DFT results

DFT-PBEsol run on W6PCl17 (#44), neutral missing Cl atom (site 6 of 8), 24-atom supercell finished: net spin magnetization integrated over the cell = 1 μ_B, largest local magnetic moment (spin contribution) = 0.771 μ_B
DFT-r2SCAN run on MnGa2S2Se2 (C2), Zn substituting for Ga (site 1 of 2), 1 in 10 finished: net spin magnetization integrated over the cell = 24 μ_B, largest local magnetic moment (spin contribution) = 4.351 μ_B
DFT-r2SCAN run on MgGaAlSe2Te2 (#1), Br-on-Se substitution (site 1 of 2), substitution level 1/10 finished: net spin magnetization integrated over the cell = 1 μ_B, largest local magnetic moment (spin contribution) = 0.252 μ_B
DFT-r2SCAN run on CuBSSe (#9), Cl-on-S substitution, substitution level 1/10 finished: net spin magnetization integrated over the cell = 1 μ_B, largest local magnetic moment (spin contribution) = 0.227 μ_B
PBEsol0 run on TiMnIrGe (#216), neutral missing Ti atom, 32-atom supercell (remark: doubtful) finished: net spin magnetization integrated over the cell = 4 μ_B, largest local magnetic moment (spin contribution) = 1.599 μ_B
DFT-PBEsol run on Cd3Ga2GeO8 (#8), neutral missing Cd atom (site 3 of 3), 28-atom supercell finished: net spin magnetization integrated over the cell = 2 μ_B, largest local magnetic moment (spin contribution) = 0.331 μ_B
rVV10 run on HfSn4S2Se8 (P3m1), P substituting for S (site 2 of 2), 12.5% P finished: net spin magnetization integrated over the cell = 0.959 μ_B, largest local magnetic moment (spin contribution) = 0.254 μ_B
r2SCAN+rVV10 run on rhombohedral BiAlO3, Pd-on-Al substitution, substitution level 1/8 finished: net spin magnetization integrated over the cell = 1 μ_B, largest local magnetic moment (spin contribution) = 0.611 μ_B
PBEsol+D3(BJ) run on In7AlAs5Sb3 (Pm), neutral In vacancy (site 7 of 7), 32-atom cell (remark: doubtful) finished: net spin magnetization integrated over the cell = 0.003 μ_B, largest local magnetic moment (spin contribution) = 0.001 μ_B
r2SCAN+rVV10 run on Sc7CoCl12 (R-3), Zr substituting for Sc (next to 5 Cl and 1 Co), 1 in 14 finished: net spin magnetization integrated over the cell = 1 μ_B, largest local magnetic moment (spin contribution) = 0.456 μ_B
DFT (LDA) run on ordered CuIn0.5Al0.5S1.5Se0.5 (#1), Mn-on-Cu substitution (site 1 of 2), substitution level 1/8 (remark: doubtful: the moment doesn't fit the electron count, so bands are partly filled on this k-mesh) finished: net spin magnetization integrated over the cell = 4.349 μ_B, largest local magnetic moment (spin contribution) = 4.401 μ_B
DFT-PBEsol run on NaBiHf2O6 (#146), N-on-O substitution (2-fold site), substitution level 1/18 finished: net spin magnetization integrated over the cell = 1 μ_B, largest local magnetic moment (spin contribution) = 0.377 μ_B
DFT-HSE06 run on NaBiTi2O6 (sodium bismuth titanate) (#99), neutral missing Na atom, 40-atom supercell (remark: doubtful) finished: net spin magnetization integrated over the cell = 0.250 μ_B, largest local magnetic moment (spin contribution) = 0.038 μ_B
DFT (LDA) run on KMgCuS2 (#2), As-on-S substitution, substitution level 1/12 finished: net spin magnetization integrated over the cell = 1 μ_B, largest local magnetic moment (spin contribution) = 0.371 μ_B
LDA+U run on delafossite YCuO2 (#166), Sn-on-Y substitution, substitution level 1/7 finished: net spin magnetization integrated over the cell = 0.910 μ_B, largest local magnetic moment (spin contribution) = 0.211 μ_B
HLE17 run on 2H-silicon carbide, W-on-Si substitution, substitution level 1/36 finished: net spin magnetization integrated over the cell = 2.014 μ_B, largest local magnetic moment (spin contribution) = 1.580 μ_B